{"compound": "CuSn", "space_group": "P6/mmm", "method": "vdW-DF-cx", "remark": "doubtful", "density of states N(E) averaged over approximately EF ± 0.2 eV [states/eV per atom]": 0.402}
{"compound": "Zn7STe6", "space_group": "I-4m2", "method": "PET-OMat-S (machine-learned potential)", "minimum optical phonon frequency ω_min at the Γ point (imaginary modes negative) [cm⁻¹]": 32.29}
{"compound": "In2AuMg3", "space_group": "P4/mmm, tetragonal", "method": "r2SCAN+SOC", "density of states N(E) averaged over approximately EF ± 0.2 eV [states/eV per atom]": 0.318}
{"compound": "SiGeO4", "space_group": "I-4, tetragonal", "system": "+1.8% shear strain between [100] and [001]", "method": "HSEsol", "remark": "doubtful", "hole effective mass mh* harmonically averaged over directions [m0]": 4.870}